monoclinic Ti2NbGe (space group P2_1/m) by BEEF-vdW → near-Fermi-level density of states (DOS, window half-width ≈ 0.4 eV) 0.896 states/eV per atom
Co4Cu (space group P-6m2), Ag substituting for Cu, 12.5% Ag by DFT (PBEsol) → a-axis length 2.472 Å, c 20.23 Å, mean dopant-site bond length (CN = 12) 2.540 Å, volume change per atom 1.363 %